DFT-LDA predicts that cubic MgScIrSn (space group F-43m) has a hole mass (harmonic mean over directions) of 0.466 m_e.
PET-OMat-S (machine-learned potential) gives Mg2Ag2Ga2Se3S3 (space group P1) an energy of formation of -0.7 eV/atom.